DFT results

- amorphous oxide of In and Ga in the atomic ratio 3:1, O atom (bonded to 4 In; 3.52 Å from the defect) at an O vacancy (charge +2; the missing O was bonded to 1 In and 2 Ga; nearest metals Ga at 2.1 Å, In at 2.3 Å, Ga at 2.8 Å, In at 3.4 Å and Ga at 3.4 Å): r2SCAN (remark: such values missed their lab check; a learned potential made the glass; includes a lasting rearrangement of the glass) quadrupole coupling C_Q of ¹⁷O 3.74 MHz, field-gradient asymmetry η 0.75
- amorphous phase of In-Ga-Zn-O with 1:3:6 cation stoichiometry, O atom (bonded to 1 In, 1 Ga and 2 Zn; 3.56 Å from the defect) at an O vacancy (charge +2; the missing O was bonded to 2 Ga and 1 Zn; nearest metals Ga at 1.8 Å, Zn at 2.0 Å, Ga at 2.7 Å, Zn at 3.0 Å and Zn at 3.5 Å): r2SCAN (remark: such values missed their lab check; a learned potential made the glass; includes a lasting rearrangement of the glass) quadrupole coupling C_Q of ¹⁷O 2.57 MHz, field-gradient asymmetry η 0.15
- amorphous In-Ga-Zn oxide (In:Ga:Zn = 2:2:1), O atom (bonded to 1 In, 2 Ga and 1 Zn at 1.88 to 2.29 Å), defect-free, quenched sample 7: r2SCAN (remark: such values missed their lab check; a learned potential made the glass) quadrupole coupling C_Q of ¹⁷O -2.88 MHz, field-gradient asymmetry η 0.45
- amorphous In-Ga-Zn oxide (In:Ga:Zn = 2:1:1), O atom (bonded to 1 In, 2 Ga and 1 Zn; 2.65 Å from the defect) at interstitial H (charge -1; as H on metal; nearest metals Zn at 1.6 Å, In at 2.1 Å, Ga at 2.7 Å, Zn at 2.8 Å and In at 3.2 Å): HSE06 on r2SCAN geometries (remark: such values missed their lab check; a learned potential made the glass; usually not the lowest form at this charge; the sign means little, as η is near 1) quadrupole coupling C_Q of ¹⁷O -3.42 MHz
- a-InGaZnO4 (cooling rate 3 K/ps), O atom (neighbours Ga at 1.94 Å (which has 5 O), Ga at 1.99 Å (5 O), In at 2.24 Å (5 O), In at 2.30 Å (6 O); 1.74 Å from the defect) at an O vacancy (charge +2; the missing O was bonded to 3 Ga; nearest metals Ga at 1.7 Å, Ga at 2.1 Å, Ga at 2.7 Å, Ga at 2.7 Å and In at 3.3 Å): r2SCAN (remark: such values missed their lab check; a learned potential made the glass; includes a lasting rearrangement of the glass) quadrupole coupling C_Q of ¹⁷O 3.14 MHz, field-gradient asymmetry η 0.56
- amorphous In-Ga-Zn oxide (In:Ga:Zn = 3:2:1), O atom (bonded to 1 In, 1 Ga and 1 Zn; to 2 In, 1 Ga and 1 Zn without the defect; 2.34 Å from the defect) at an O vacancy holding one H (charge +1; as H on metal; the missing O was bonded to 3 In and 1 Ga; nearest metals Ga at 2.1 Å, In at 2.2 Å, In at 2.3 Å, In at 2.6 Å and Zn at 3.6 Å): HSE06 on r2SCAN geometries (remark: such values missed their lab check; a learned potential made the glass) quadrupole coupling C_Q of ¹⁷O 5.89 MHz
- amorphous phase of In-Ga-Zn-O with 2:1:3 cation stoichiometry, O atom (bonded to 1 In and 3 Zn; 3.91 Å from the defect) at an O vacancy (charge 0; the missing O was bonded to 1 In, 2 Ga and 1 Zn; nearest metals Ga at 1.5 Å, In at 1.9 Å, Zn at 2.0 Å, Ga at 2.4 Å and In at 3.2 Å): LAK on r2SCAN geometries (remark: such values missed their lab check; a learned potential made the glass; the sign means little, as η is near 1) quadrupole coupling C_Q of ¹⁷O 2.99 MHz
- amorphous In-Ga oxide (In:Ga = 1:2), O atom (of a hydroxyl; neighbours In at 2.13 Å (which has 6 O), In at 2.17 Å (6 O); H at 0.980 Å; 0.98 Å from the defect) at interstitial H (charge +1; as a hydroxyl; nearest metals Ga at 2.4 Å, In at 2.5 Å, Ga at 2.6 Å, In at 2.7 Å and Ga at 2.8 Å): HSE06 on r2SCAN geometries (remark: such values missed their lab check; a learned potential made the glass; the sign means little, as η is near 1) quadrupole coupling C_Q of ¹⁷O 6.41 MHz, field-gradient asymmetry η 0.74
- amorphous In-Ga-Zn oxide (In:Ga:Zn = 2:1:2), O atom (bonded to 1 Ga and 3 Zn at 1.91 to 2.16 Å), defect-free, quenched sample 2: r2SCAN with semicore states (remark: such values missed their lab check; a learned potential made the glass) quadrupole coupling C_Q of ¹⁷O -1.98 MHz
- non-crystalline In2O3, O atom (bonded to 4 In at 2.06 to 2.34 Å), defect-free quenched configuration #3: LAK on r2SCAN geometries (remark: such values missed their lab check; a learned potential made the glass) quadrupole coupling C_Q of ¹⁷O 2.64 MHz
- amorphous phase of In-Ga-Zn-O with 4:1:1 cation stoichiometry, O atom (bonded to 4 In at 2.05 to 2.46 Å), defect-free quenched configuration #2: r2SCAN (remark: such values missed their lab check; a learned potential made the glass) quadrupole coupling C_Q of ¹⁷O -2.63 MHz, field-gradient asymmetry η 0.45
- amorphous phase of In-Ga-Zn-O with 1:3:2 cation stoichiometry, O atom (bonded to 1 In, 1 Ga and 1 Zn; 3.92 Å from the defect) at interstitial H (charge -1; as H on metal; nearest metals Zn at 1.8 Å, In at 1.8 Å, Ga at 2.6 Å, Zn at 2.9 Å and Zn at 3.0 Å): HSE06 on r2SCAN geometries (remark: such values missed their lab check; a learned potential made the glass; usually not the lowest form at this charge; the sign means little, as η is near 1) quadrupole coupling C_Q of ¹⁷O 4.40 MHz
- amorphous phase of In-Ga-Zn-O with 5:1:3 cation stoichiometry, O atom (bonded to 2 In and 2 Zn at 1.97 to 2.18 Å), defect-free quenched configuration #2: r2SCAN (remark: such values missed their lab check; a learned potential made the glass) quadrupole coupling C_Q of ¹⁷O 2.47 MHz, field-gradient asymmetry η 0.78
- amorphous In-Zn oxide (In:Zn = 1:1), O atom (bonded to 2 In and 2 Zn; 3.53 Å from the defect) at an O vacancy (charge 0; the missing O was bonded to 1 In and 3 Zn; nearest metals Zn at 1.5 Å, Zn at 1.7 Å, Zn at 1.7 Å, Zn at 2.7 Å and In at 3.0 Å): LAK on r2SCAN geometries (remark: such values missed their lab check; a learned potential made the glass; it may ionize in a larger cell; includes a lasting rearrangement of the glass; the sign means little, as η is near 1) quadrupole coupling C_Q of ¹⁷O 0.98 MHz
- amorphous phase of In-Ga-Zn-O with 1:2:1 cation stoichiometry, O atom (bonded to 3 Ga; 3.82 Å from the defect) at an O vacancy (charge +2; the missing O was bonded to 3 Ga; nearest metals Ga at 2.5 Å, Ga at 2.6 Å, Ga at 2.8 Å, Zn at 3.5 Å and Ga at 3.6 Å): HSE06 on r2SCAN geometries (remark: such values missed their lab check; a learned potential made the glass; includes a lasting rearrangement of the glass) quadrupole coupling C_Q of ¹⁷O 6.11 MHz
- amorphous phase of In-Ga-Zn-O with 1:1:2 cation stoichiometry, O atom (of a hydroxyl; neighbours Zn at 2.00 Å (which has 4 O), Zn at 2.04 Å (4 O), In at 2.39 Å (6 O); H at 0.967 Å; 0.97 Å from the defect) at an O vacancy holding two H (charge +2; as one H on metal and a hydroxyl; the missing O was bonded to 2 In and 2 Zn; nearest metals In at 2.0 Å, Zn at 2.5 Å, In at 2.8 Å, Zn at 3.1 Å and Zn at 3.5 Å): HSE06 on r2SCAN geometries (remark: such values missed their lab check; a learned potential made the glass) quadrupole coupling C_Q of ¹⁷O -6.36 MHz, field-gradient asymmetry η 0.23